First-principles data

- wurtz-stannite Li2CdSnS4: r²SCAN + SOC hole-band spin splitting 0.00 meV, valence-band spin-splitting coefficient α 0.07 eV Å, magnitude of the conduction-band spin splitting 0.00 meV
- C15H12Br2N2O3 (Cc): r²SCAN + SOC hole-band spin splitting 0.00 meV, magnitude of the conduction-band spin splitting 0.00 meV
- Cs2SnBr2F4 (I4/mmm): r²SCAN + SOC hole-band spin splitting 0.00 meV, valence-band spin-splitting coefficient α 0.00 eV Å, magnitude of the conduction-band spin splitting 0.00 meV, conduction-band spin-splitting constant α 0.00 eV Å
- SrSnO3 (strontium stannate) (P2_1/m): r²SCAN + SOC hole-band spin splitting 0.00 meV, valence-band spin-splitting coefficient α 0.00 eV Å, magnitude of the conduction-band spin splitting 0.00 meV, conduction-band spin-splitting constant α 0.00 eV Å
- LiTlPb2Br6 (lithium thallium lead bromide) (R3): r²SCAN + SOC hole-band spin splitting 24 meV, valence-band spin-splitting coefficient α 0.34 eV Å, magnitude of the conduction-band spin splitting 230 meV, conduction-band spin-splitting constant α 1.3 eV Å
- Li2Nb2SeS3 (P3m1): r²SCAN + SOC hole-band spin splitting 0.00 meV, magnitude of the conduction-band spin splitting 10 meV
- BaSiH6 (R-3m): r²SCAN + SOC hole-band spin splitting 0.00 meV, valence-band spin-splitting coefficient α 0.00 eV Å, magnitude of the conduction-band spin splitting 0.00 meV, conduction-band spin-splitting constant α 0.00 eV Å
- PdSe8Cl2 (Pbca): r²SCAN + SOC hole-band spin splitting 0.00 meV, valence-band spin-splitting coefficient α 0.00 eV Å, magnitude of the conduction-band spin splitting 0.00 meV, conduction-band spin-splitting constant α 0.00 eV Å